Computed values

crystal  system  functional  remark  core-level C 1s binding-energy shift (relative to C bonded to H, 2 C and Sc in gaseous ScCp3) [eV]
α-cristobalite SiO₂(101) surface with 4.9 single silanol groups per nm²  C atom (bonded to H, 2 C and Sc; C-C 1.42 to 1.43 Å, C-Sc 2.43 Å) of intact adsorbed ScCp3, adsorbate coverage of 0.61 per nm²  PBEsol ΔSCF on r²SCAN+rVV10 geometries  not checked against measurements; partly dissociated, with a bond stretched by over 18%  -1.13